Simulation summary

amorphous In-Ga-O with In:Ga = 2:1, O atom (bonded to 2 In and 1 Ga; 3.40 Å from the defect) at interstitial H (charge -1; as H on metal; nearest metals In at 1.7 Å, Ga at 2.6 Å, In at 2.8 Å, In at 3.0 Å and In at 3.4 Å) by HSE06 on r2SCAN geometries (remark: such values missed their lab check; a learned potential made the glass; usually not the lowest form at this charge; includes a lasting rearrangement of the glass) -> ¹⁷O quadrupolar coupling constant C_Q 5.43 MHz
amorphous indium gallium zinc oxide with an atomic ratio of In:Ga:Zn = 3:1:1, O atom (bonded to 3 In; to 3 In and 1 Ga without the defect; 2.68 Å from the defect) at an O vacancy (charge +2; the missing O was bonded to 4 In; nearest metals In at 2.2 Å, In at 2.6 Å, In at 2.7 Å, In at 3.1 Å and In at 3.6 Å) by HSE06 on r2SCAN geometries (remark: such values missed their lab check; a learned potential made the glass) -> ¹⁷O quadrupolar coupling constant C_Q 4.45 MHz
amorphous In-Ga-O with In:Ga = 1:2, O atom (bonded to 2 In and 2 Ga; 2.63 Å from the defect) at an O vacancy holding two H (charge +2; as one H on metal and a hydroxyl; the missing O was bonded to 3 Ga; nearest metals Ga at 1.8 Å, Ga at 2.3 Å, Ga at 2.7 Å, Ga at 3.0 Å and Ga at 3.0 Å) by r2SCAN meta-GGA (remark: such values missed their lab check; a learned potential made the glass) -> ¹⁷O quadrupolar coupling constant C_Q -0.99 MHz, quadrupolar asymmetry parameter ηQ 0.70
a-InGaZnO4, O atom (bonded to 1 In, 1 Ga and 1 Zn; 2.86 Å from the defect) at an O vacancy with one H 2.4 Å away (charge -1; as H on metal; the missing O was bonded to 3 In and 1 Ga; the metals nearest to the vacant site are Ga at 1.4 Å, In at 1.9 Å, In at 2.1 Å, In at 2.5 Å and Ga at 3.4 Å) by LAK on r2SCAN geometries (remark: such values missed their lab check; a learned potential made the glass; it may ionize in a larger cell; metals trap two of the electrons, and in HSE06 such forms are almost never as stable as charge +1) -> ¹⁷O quadrupolar coupling constant C_Q 4.94 MHz
amorphous indium gallium zinc oxide with an atomic ratio of In:Ga:Zn = 1:4:1, O atom (bonded to 1 In and 2 Ga at 1.86 to 2.19 Å), quenched, defect-free, sample ID 7 by LAK on r2SCAN geometries (remark: such values missed their lab check; a learned potential made the glass) -> ¹⁷O quadrupolar coupling constant C_Q -2.55 MHz
amorphous indium gallium zinc oxide with an atomic ratio of In:Ga:Zn = 3:2:1, O atom (bonded to 2 In and 1 Ga; 3.08 Å from the defect) at an O vacancy holding one H (charge +1; as H on metal; the missing O was bonded to 1 In, 1 Ga and 1 Zn; nearest metals Ga at 1.7 Å, In at 2.0 Å, Zn at 3.2 Å, Ga at 3.2 Å and In at 3.7 Å) by LAK on r2SCAN geometries (remark: such values missed their lab check; a learned potential made the glass; includes a lasting rearrangement of the glass) -> ¹⁷O quadrupolar coupling constant C_Q 3.32 MHz
amorphous In-Zn-O with In:Zn = 1:2, O atom (bonded to 2 In and 1 Zn; 2.80 Å from the defect) at an O vacancy with one H 2.6 Å away (charge -1; as H on metal; the missing O was bonded to 2 In and 1 Zn; the metals nearest to the vacant site are Zn at 1.7 Å, In at 1.7 Å, In at 1.9 Å, In at 3.2 Å and Zn at 3.7 Å) by HSE06 on r2SCAN geometries (remark: such values missed their lab check; a learned potential made the glass; metals trap two of the electrons, and in HSE06 such forms are almost never as stable as charge +1) -> ¹⁷O quadrupolar coupling constant C_Q 5.94 MHz
amorphous indium gallium zinc oxide with an atomic ratio of In:Ga:Zn = 1:1:4, O atom (bonded to 4 Zn at 1.92 to 1.99 Å), quenched, defect-free, sample ID 6 by r2SCAN with semicore states (remark: such values missed their lab check; a learned potential made the glass) -> ¹⁷O quadrupolar coupling constant C_Q 1.70 MHz
amorphous indium gallium zinc oxide with an atomic ratio of In:Ga:Zn = 2:1:3, O atom (bonded to 3 In and 1 Zn; 2.67 Å from the defect) at an O vacancy holding two H (charge +2; as one H on metal and a hydroxyl; the missing O was bonded to 3 In and 1 Zn; nearest metals In at 2.1 Å, In at 2.1 Å, Zn at 2.5 Å, In at 2.6 Å and Zn at 3.2 Å) by r2SCAN meta-GGA (remark: such values missed their lab check; a learned potential made the glass; the sign means little, as η is near 1) -> ¹⁷O quadrupolar coupling constant C_Q -2.75 MHz, quadrupolar asymmetry parameter ηQ 0.99
amorphous In-Zn-O with In:Zn = 2:1, O atom (bonded to 3 In at 2.03 to 2.20 Å), quenched, defect-free, sample ID 5 by r2SCAN with semicore states (remark: such values missed their lab check; a learned potential made the glass) -> ¹⁷O quadrupolar coupling constant C_Q 3.65 MHz
amorphous In-Ga oxide (In:Ga = 1:1), O atom (bonded to 2 In and 1 Ga; 2.55 Å from the defect) at an O vacancy holding two H (charge 0; as two H on metals; the missing O was bonded to 2 In and 1 Ga; nearest metals Ga at 1.7 Å, In at 2.2 Å, In at 2.2 Å, In at 3.6 Å and Ga at 3.7 Å) by HSE06 on r2SCAN geometries (remark: such values missed their lab check; a learned potential made the glass) -> ¹⁷O quadrupolar coupling constant C_Q 6.06 MHz
amorphous Ga-Zn-O with Ga:Zn = 1:5, O atom (bonded to 4 Zn; 3.16 Å from the defect) at an O vacancy holding one H (charge -1; as H on metal; the missing O was bonded to 1 Ga and 3 Zn; nearest metals Ga at 1.6 Å, Zn at 1.8 Å, Zn at 2.1 Å, Zn at 2.7 Å and Ga at 3.2 Å) by LAK on r2SCAN geometries (remark: such values missed their lab check; a learned potential made the glass; metals trap two of the electrons, and in HSE06 such forms are almost never as stable as charge +1) -> ¹⁷O quadrupolar coupling constant C_Q 4.49 MHz